Simulation summary

r²SCAN gives S on O's site next to a vacancy of O in α-quartz SiO2 in P3221 (net spin 1 μB at charge +1 and 0 μB at charge 0, in a metastable form at charge 0) (remark: one charge is never the lowest (negative U); such values missed their lab check) a photoluminescence linewidth at 0 K for recombination of a conduction-band electron with the defect in charge state +1 of 0.64 eV and a full width at half maximum of the emission band at 0 K for hole capture at charge 0 of 0.65 eV. r²SCAN gives a vacancy of N in β-Si3N4 in P63/m (on the N site with 3 Si neighbours at a mean 1.74 Å, net spin 0 μB at charge -1 and 1 μB at charge -2, in a metastable form at charge -2) (remark: such values missed their lab check) a full width at half maximum of the emission band at 0 K for hole capture at charge -2 of 0.60 eV. HSE06 predicts that technetium incorporated on the hafnium sublattice in monoclinic hafnium oxide in P2_1/c (M_tot = 0 μ_B at q = -3, M_tot = 1 μ_B at q = -4, metastable state at q = -3) (remark: one charge is never the lowest (negative U); a lower electronic state was found; such values missed their lab check) has a photoluminescence linewidth at 0 K for recombination of a conduction-band electron with the defect in charge state -3 of 0.49 eV. HSE06 predicts that a substitutional platinum impurity at the silicon site (PtSi) in 4H-SiC (at the h site of Si, total magnetic moment 2 μ_B for q = 0 and 3 μ_B for q = -1) (remark: the spin is unsure; such values missed their lab check) has a photoluminescence linewidth at 0 K for recombination of a conduction-band electron with the defect in charge state 0 of 0.37 eV and a full width at half maximum of the emission band at 0 K for hole capture at charge -1 of 0.33 eV. DD-r2SCAN predicts that an interstitial rhodium atom (Rhᵢ) in alpha-Al₂O₃ in R3̄c, rhombohedral (overall spin moment 2 μB when the defect charge is +1, 1 μB when it is 0) (remark: such values missed their lab check) has a photoluminescence linewidth at 0 K for recombination of a conduction-band electron with the defect in charge state +1 of 0.54 eV and a full width at half maximum of the emission band at 0 K for hole capture at charge 0 of 0.67 eV. r²SCAN predicts that substitutional beryllium (BeC) in C in Fd3̄m, cubic (overall spin moment 2 μB when the defect charge is 0, 1 μB when it is -1) (remark: the spin is unsure; such values missed their lab check) has a full width at half maximum of the emission band at 0 K for hole capture at charge -1 of 0.14 eV. DD-r2SCAN predicts that a substitutional nitrogen impurity at the oxygen site (NO) in InGaZnO₄ in P2/m, monoclinic (cation-ordered structure, O site coordinated by 2 Ga + 2 Zn, average distance 2.03 Å, total magnetic moment 2 μB for q = +1 and 1 μB for q = 0, metastable configuration for q = +1) (remark: one charge is never the lowest (negative U); such values missed their lab check) has a photoluminescence linewidth at 0 K for recombination of a conduction-band electron with the defect in charge state +1 of 0.51 eV. HISS gives the iron–zinc complex (Feᵢ–Zn_Si) in diamond cubic Si (overall spin moment 4 μB when the defect charge is 0, 3 μB when it is -1) (remark: such values missed their lab check) a photoluminescence linewidth at 0 K for recombination of a conduction-band electron with the defect in charge state 0 of 0.11 eV and a full width at half maximum of the emission band at 0 K for hole capture at charge -1 of 0.10 eV. HSE06 predicts that the nitrogen self-interstitial (Nᵢ) in wurtzite GaN in P6₃mc, hexagonal (overall spin moment 1 μB when the defect charge is 0, 0 μB when it is -1) (remark: such values missed their lab check) has a full width at half maximum of the emission band at 0 K for hole capture at charge -1 of 0.47 eV. HISS predicts that a substitutional cobalt impurity at the hafnium site (CoHf) in HfZrO₄ in Pc, monoclinic (overall spin moment 4 μB when the defect charge is -1, 3 μB when it is -2) (remark: such values missed their lab check) has a photoluminescence linewidth at 0 K for recombination of a conduction-band electron with the defect in charge state -1 of 0.60 eV. HISS gives a vacant gallium site (VGa) in β-Ga₂O₃ in C2/m, monoclinic (Ga site with O coordination number 4 and average bond distance 1.84 Å, supercell moment 2 μB for charge -1, 1 μB for charge -2, metastable atomic arrangement for charge -2) (remark: one charge is never the lowest (negative U); the host also self-traps holes; such values missed their lab check) a full width at half maximum of the emission band at 0 K for hole capture at charge -2 of 0.59 eV. DD-r2SCAN gives the hydrogen–antimony complex (Hᵢ–Sb_Si) in zinc-blende SiGe (chemically ordered alloy, total spin moment of 0 μ_B in the +2 charge state and 1 μ_B in the +1 charge state, with the +1 state in a metastable geometry) (remark: one charge is never the lowest (negative U); the pair isn't bound at some charges; such values missed their lab check) a photoluminescence linewidth at 0 K for recombination of a conduction-band electron with the defect in charge state +2 of 0.09 eV and a full width at half maximum of the emission band at 0 K for hole capture at charge +1 of 0.09 eV. HSE06 predicts that As on Ga's site in zinc-blende GaAs in F-43m (net spin 0 μB at charge +2 and 1 μB at charge +1) (remark: such values missed their lab check) has a photoluminescence linewidth at 0 K for recombination of a conduction-band electron with the defect in charge state +2 of 0.14 eV and a full width at half maximum of the emission band at 0 K for hole capture at charge +1 of 0.13 eV.